| Formula | Space group | System | Method | Remark | Energy relative to the P3m1 order with 38% unlike pairs [meV/atom] |
|---|---|---|---|---|---|
| ordered ZnS<sub>0.5</sub>Se<sub>0.5</sub> | P3m1 | 12% unlike-species pairs, P3m1 ordering | Stillinger-Weber (force field) | - | -2.204 |
| HfSSe | P3m1 | 50% unlike-species pairs, P3m1 ordering | LDA | doubtful: it includes the strain energy of another functional's geometry | -2.730 |